Simulation summary

| Formula | System | Functional | N–W bond length at the defect [Å] |
|---|---|---|---|
| 2H-molybdenum disulphide | N$_{\mathrm{S}}$-W$_{\mathrm{Mo}}$ pair, 2H polytype, lattice fixed to experiment, defect charge -1, point group Cs | HSE06 hybrid DFT | 1.990 |